Calculated properties

We ran DFT (PBEsol) on NbPt₃ in P6₃/mmc and found that its mean density of states in a window of roughly ±0.4 eV centred on EF is 0.610 states/eV per atom, its Voigt–Reuss–Hill shear modulus is 108.9 GPa, its polycrystalline Young's modulus (Hill) is 289.4 GPa, its elastic tensor component C11 is 475.7 GPa, its elastic tensor component C12 is 197.0 GPa and its elastic tensor component C13 is 187.2 GPa. We ran DFT (PBEsol) on MoNiTi₄ in P4/mmm and found that its mean density of states in a window of roughly ±0.4 eV centred on EF is 1.350 states/eV per atom. We ran DFT (r2SCAN) on IrRhPt10 in I4/mmm (at 4.5 GPa) and found that its mean density of states in a window of roughly ±0.4 eV centred on EF is 1.398 states/eV per atom. We ran DFT (PBEsol) on Al₄YZn in P3̄m1 and found that its mean density of states in a window of roughly ±0.4 eV centred on EF is 0.469 states/eV per atom. We ran DFT-LDA on ordered SnS₁.₅Te₀.₅ in C2/m and found that its mean density of states in a window of roughly ±0.4 eV centred on EF is 0.180 states/eV per atom. We ran HSE06+D3(BJ) on AgBr₁₂Ta₂ in P1̄ and found that its mean density of states in a window of roughly ±0.4 eV centred on EF is 0.198 states/eV per atom. We ran GAM on La₄O₄Pb₃Sn in I4mm (remark: doubtful) and found that its mean density of states in a window of roughly ±0.4 eV centred on EF is 0.430 states/eV per atom. When Co₅Si in Amm2 is calculated with N12, the mean density of states in a window of roughly ±0.4 eV centred on EF is 1.336 states/eV per atom, the spin polarisation near the Fermi level is -42.88 % and the max. atomic spin moment ms is 1.211 μB.